Task: estimate the PBEsol on rescaled r2SCAN geometries result for the Ti-C pair (Ti on Ru's site and interstitial C) in Ru (space group P6_3/mmc, #194) (96-site cell, d_pair = 2.07 Å, 4 host neighbors in common, CN(C–Ru) = 5) (remark: not checked against measurements).
Answer: Eb (positive if bound) 0.488 eV

Task: estimate the rev-vdW-DF2 on r2SCAN+rVV10 geometries result for single Pd atom on freestanding 1H-phase MoTe2 monolayer with two Te vacancies on opposite faces at nearest sites (remark: the same calculation in r2SCAN+rVV10 missed its lab check).
Answer: adsorption energy at the most stable site, relative to the isolated atom (positive = bound) 3.96 eV, transition-state energy for penetration relative to the free atom -2.68 eV, energy at the most stable site relative to an adatom on the pristine sheet -1.43 eV and energy at the top of the pass-through path measured from the adatom state on the pristine monolayer -0.15 eV

Q: What does r2SCAN+rVV10 give for single Zr atom on freestanding graphene with a V3 defect (remark: this method missed its lab check)?
A: The adsorption energy at the most stable site, relative to the isolated atom (positive = bound) is 9.10 eV, the transition-state energy for penetration relative to the free atom is -9.07 eV, the energy change on moving one Zr atom from the bulk to its most stable site is -3.14 eV, the energy at the through-sheet saddle point with respect to bulk zirconium is -3.11 eV, the energy at the most stable site relative to an adatom on the pristine sheet is -7.24 eV and the energy at the top of the pass-through path measured from the adatom state on the pristine monolayer is -7.21 eV.

Q: What does RPBE on r2SCAN+rVV10 geometries give for 1T-TiS2 monolayer, free-standing, with one top-side S point vacancy and one Pd atom (remark: the same calculation in r2SCAN+rVV10 missed its lab check)?
A: The adsorption energy at the most stable site, relative to the isolated atom (positive = bound) is 2.24 eV, the transition-state energy for penetration relative to the free atom is -1.03 eV, the energy at the most stable site relative to an adatom on the pristine sheet is 0.27 eV and the energy at the top of the pass-through path measured from the adatom state on the pristine monolayer is 1.49 eV.

Task: estimate the r2SCAN+rVV10 result for isolated Na atom on substrate-free 1T-HfS2 single layer with a cross-layer S vacancy pair on nearest-neighbour top and bottom sites (remark: this method missed its lab check).
Answer: adsorption energy at the most stable site, relative to the isolated atom (positive = bound) 2.16 eV, transition-state energy for penetration relative to the free atom 0.41 eV, energy change on moving one Na atom from the bulk to its most stable site -1.02 eV, energy at the through-sheet saddle point with respect to bulk sodium 1.55 eV, energy at the most stable site relative to an adatom on the pristine sheet 0.25 eV and energy at the top of the pass-through path measured from the adatom state on the pristine monolayer 2.82 eV

Q: What does r2SCAN+rVV10 give for lone Cd atom on a substrate-free pristine 1T-ZrS2 single layer (remark: this method missed its lab check; may not be converged)?
A: The adsorption energy at the most stable site, relative to the isolated atom (positive = bound) is 0.30 eV, the transition-state energy for penetration relative to the free atom is 3.71 eV, the energy change on moving one Cd atom from the bulk to its most stable site is 1.03 eV and the energy at the through-sheet saddle point with respect to bulk cadmium is 5.03 eV.

Task: estimate the PBEsol on rescaled r2SCAN geometries result for the F-N pair (F on Cu's site and interstitial N) in Cu (space group Fm-3m, #225) (108-site supercell, pair distance 3.21 Å, no shared host neighbors, N coordinated to 6 Cu) (remark: not checked against measurements).
Answer: Eb (positive if bound) 0.266 eV

Task: estimate the RPBE on r2SCAN+rVV10 geometries result for single Ta atom on freestanding 1H-phase MoS2 monolayer with both S atoms removed from each of two neighbouring columns (remark: the same calculation in r2SCAN+rVV10 missed its lab check; a lower state that displaces an atom of the sheet isn't counted).
Answer: adsorption energy at the most stable site, relative to the isolated atom (positive = bound) 6.44 eV and energy at the most stable site relative to an adatom on the pristine sheet -4.13 eV

Q: What does rev-vdW-DF2 on r2SCAN+rVV10 geometries give for single Ru atom on freestanding pristine monolayer 1H-MoSe2 (remark: the same calculation in r2SCAN+rVV10 missed its lab check; a lower state that displaces an atom of the sheet isn't counted)?
A: The adsorption energy at the most stable site, relative to the isolated atom (positive = bound) is 2.80 eV.

Task: estimate the rev-vdW-DF2 on r2SCAN+rVV10 geometries result for one Zr atom on a freestanding ML h-BN membrane with a single N-site vacancy (V_N) (remark: the same calculation in r2SCAN+rVV10 missed its lab check; a lower state that displaces an atom of the sheet isn't counted).
Answer: adsorption energy at the most stable site, relative to the isolated atom (positive = bound) 4.04 eV and energy at the most stable site relative to an adatom on the pristine sheet -2.95 eV

Task: estimate the r2SCAN+rVV10 result for lone Rh atom on a substrate-free pristine 1T-HfSe2 single layer (remark: this method missed its lab check).
Answer: adsorption energy at the most stable site, relative to the isolated atom (positive = bound) 4.10 eV and energy change on moving one Rh atom from the bulk to its most stable site 1.68 eV

Task: estimate the HSE06+rVV10 on r2SCAN+rVV10 geometries result for one Zn atom on free-standing monolayer h-BN with a divacancy (remark: the same calculation in r2SCAN+rVV10 missed its lab check).
Answer: adsorption energy at the most stable site, relative to the isolated atom (positive = bound) 5.58 eV and energy at the most stable site relative to an adatom on the pristine sheet -5.44 eV

Q: What does rev-vdW-DF2 on r2SCAN+rVV10 geometries give for one Sb atom on free-standing graphene with a divacancy whose 4 rim atoms are replaced by N (remark: the same calculation in r2SCAN+rVV10 missed its lab check)?
A: The adsorption energy at the most stable site, relative to the isolated atom (positive = bound) is 3.70 eV, the transition-state energy for penetration relative to the free atom is -0.38 eV, the energy at the most stable site relative to an adatom on the pristine sheet is -3.52 eV and the energy at the top of the pass-through path measured from the adatom state on the pristine monolayer is -0.20 eV.

Task: estimate the RPBE on r2SCAN+rVV10 geometries result for one Nb atom on free-standing pristine monolayer 1H-WSe2 (remark: the same calculation in r2SCAN+rVV10 missed its lab check; a lower state that displaces an atom of the sheet isn't counted).
Answer: adsorption energy at the most stable site, relative to the isolated atom (positive = bound) 1.23 eV

Q: What does RPBE on r2SCAN+rVV10 geometries give for one Ca atom on free-standing pristine monolayer 1H-MoTe2 (remark: the same calculation in r2SCAN+rVV10 missed its lab check)?
A: The adsorption energy at the most stable site, relative to the isolated atom (positive = bound) is 0.46 eV and the transition-state energy for penetration relative to the free atom is 1.61 eV.

Q: What does r²SCAN give for the W-N pair (W on Al's site and interstitial N) in Al (space group Fm-3m) (108-site supercell) (remark: not checked against measurements; the interaction reaches far, so further shells and periodic images may matter; may not be converged with the k-mesh)?
A: The binding energy Eb in the most energetically favorable arrangement identified (positive values indicate attraction) is 0.114 eV.

Task: estimate the rev-vdW-DF2 on r2SCAN+rVV10 geometries result for free-standing h-BN monolayer with one six-membered ring removed, plus one Mg adatom (remark: the same calculation in r2SCAN+rVV10 missed its lab check).
Answer: adsorption energy at the most stable site, relative to the isolated atom (positive = bound) 3.51 eV and energy at the most stable site relative to an adatom on the pristine sheet -3.36 eV

Q: What does rev-vdW-DF2 on r2SCAN+rVV10 geometries give for one Rh atom on free-standing graphene with a divacancy whose 4 rim atoms are replaced by N and O in turn (remark: the same calculation in r2SCAN+rVV10 missed its lab check)?
A: The adsorption energy at the most stable site, relative to the isolated atom (positive = bound) is 4.23 eV, the transition-state energy for penetration relative to the free atom is -2.66 eV, the energy at the most stable site relative to an adatom on the pristine sheet is -2.46 eV and the energy at the top of the pass-through path measured from the adatom state on the pristine monolayer is -0.89 eV.

Q: What does rev-vdW-DF2 on r2SCAN+rVV10 geometries give for one Mn atom on free-standing graphene with a Stone-Wales defect (remark: the same calculation in r2SCAN+rVV10 missed its lab check)?
A: The adsorption energy at the most stable site, relative to the isolated atom (positive = bound) is 0.89 eV, the transition-state energy for penetration relative to the free atom is 1.98 eV, the energy at the most stable site relative to an adatom on the pristine sheet is -0.69 eV and the energy at the top of the pass-through path measured from the adatom state on the pristine monolayer is 2.17 eV.

Task: estimate the RPBE on rev-vdW-DF2 geometries result for single Pt atom on freestanding pristine monolayer 1H-TaS2 (remark: the same calculation in r2SCAN+rVV10 missed its lab check).
Answer: adsorption energy at the most stable site, relative to the isolated atom (positive = bound) 2.99 eV and transition-state energy for penetration relative to the free atom -0.59 eV

Q: What does RPBE on r2SCAN+rVV10 geometries give for one Ni atom on free-standing monolayer 1H-WS2 with one S vacancy in the upper face (remark: the same calculation in r2SCAN+rVV10 missed its lab check)?
A: The adsorption energy at the most stable site, relative to the isolated atom (positive = bound) is 3.58 eV, the transition-state energy for penetration relative to the free atom is 1.52 eV, the energy at the most stable site relative to an adatom on the pristine sheet is -1.21 eV and the energy at the top of the pass-through path measured from the adatom state on the pristine monolayer is 3.89 eV.

Q: What does r2SCAN+rVV10 give for one Nb atom on free-standing graphene with a divacancy whose 4 rim atoms are replaced by O (remark: this method missed its lab check; a lower state that displaces an atom of the sheet isn't counted)?
A: The adsorption energy at the most stable site, relative to the isolated atom (positive = bound) is 4.30 eV, the energy change on moving one Nb atom from the bulk to its most stable site is 2.46 eV and the energy at the most stable site relative to an adatom on the pristine sheet is -3.06 eV.

Task: estimate the rev-vdW-DF2 on r2SCAN+rVV10 geometries result for free-standing h-BN monolayer with one B vacancy and one Na adatom, at 6% biaxial tensile strain (remark: the same calculation in r2SCAN+rVV10 missed its lab check).
Answer: adsorption energy at the most stable site, relative to the isolated atom (positive = bound) 4.11 eV, transition-state energy for penetration relative to the free atom -2.54 eV, energy at the most stable site relative to an adatom on the pristine sheet -3.95 eV and energy at the top of the pass-through path measured from the adatom state on the pristine monolayer -2.38 eV

Task: estimate the RPBE on r2SCAN+rVV10 geometries result for a lone Ga atom on free-standing graphene with a six-atom hole made by deleting a single ring (remark: the same calculation in r2SCAN+rVV10 missed its lab check).
Answer: adsorption energy at the most stable site, relative to the isolated atom (positive = bound) 5.03 eV and energy at the most stable site relative to an adatom on the pristine sheet -4.55 eV

Q: What does HSE06+rVV10 on r2SCAN+rVV10 geometries give for one W atom on free-standing pristine monolayer 1H-MoS2 (remark: the same calculation in r2SCAN+rVV10 missed its lab check; a lower state that displaces an atom of the sheet isn't counted)?
A: The adsorption energy at the most stable site, relative to the isolated atom (positive = bound) is 3.54 eV.

Q: What does r2SCAN+rVV10 give for N/graphene (one N atom, pristine free-standing sheet) (remark: barely checked against measurements)?
A: The adsorption energy at the most favorable site (isolated-atom reference, positive if exothermic) is 0.45 eV and the energy relative to ½ N2 (at its deepest site) is 4.32 eV.

Task: estimate the r²SCAN result for the O-O pair (O off-centre on a vacant Ni site) in AlNi (space group Pm-3m, #221) (CsCl-type structure, 108-site supercell, pair separation 4.14 Å, lattice-site separation 4.96 Å, 1 common host neighbor, each O coordinated to 4 Al and 1 Ni) (remark: not checked against measurements; may include binding to the vacancy beside O; the interaction reaches far, so further shells and periodic images may matter).
Answer: Eb (positive if bound) 0.203 eV

Q: What does HSE06+rVV10 on r2SCAN+rVV10 geometries give for lone Ta adatom on a suspended 1T-PtSe2 sheet, one layer thick, with a single Pt vacancy (remark: the same calculation in r2SCAN+rVV10 missed its lab check; the atom pulls one of the sheet's from its place; a much deeper state that heals the lattice may be missing)?
A: The adsorption energy at the most stable site, relative to the isolated atom (positive = bound) is 12.48 eV.

Q: What does rev-vdW-DF2 on r2SCAN+rVV10 geometries give for 1T-PtS2 monolayer, free-standing, with one top-side S point vacancy and one Co atom (remark: the same calculation in r2SCAN+rVV10 missed its lab check)?
A: The adsorption energy at the most stable site, relative to the isolated atom (positive = bound) is 4.08 eV, the transition-state energy for penetration relative to the free atom is -2.05 eV, the energy at the most stable site relative to an adatom on the pristine sheet is -1.71 eV and the energy at the top of the pass-through path measured from the adatom state on the pristine monolayer is 0.33 eV.

Q: What does RPBE on r2SCAN+rVV10 geometries give for one Sc atom on free-standing graphene with a six-atom hole (one ring) whose 6 rim atoms are replaced by O (remark: the same calculation in r2SCAN+rVV10 missed its lab check)?
A: The adsorption energy at the most stable site, relative to the isolated atom (positive = bound) is 1.22 eV and the energy at the most stable site relative to an adatom on the pristine sheet is -0.36 eV.

Task: estimate the rev-vdW-DF2 on r2SCAN+rVV10 geometries result for Au on pristine free-standing 1L h-BN (single atom) (remark: the same calculation in r2SCAN+rVV10 missed its lab check).
Answer: adsorption energy at the most stable site, relative to the isolated atom (positive = bound) 0.37 eV and transition-state energy for penetration relative to the free atom 7.51 eV

Task: estimate the HSE06+rVV10 on r2SCAN+rVV10 geometries result for single Na atom on freestanding 1H-phase WSe2 monolayer with two Se vacancies on opposite faces at nearest sites (remark: the same calculation in r2SCAN+rVV10 missed its lab check).
Answer: adsorption energy at the most stable site, relative to the isolated atom (positive = bound) 2.00 eV, transition-state energy for penetration relative to the free atom 2.83 eV, energy at the most stable site relative to an adatom on the pristine sheet -1.27 eV and energy at the top of the pass-through path measured from the adatom state on the pristine monolayer 3.57 eV